With hybrid DFT (HSE06), we obtain for tetragonal AuAlTe2 (I-42d, no. 122) a ΔH_f of -0.41 eV atom⁻¹.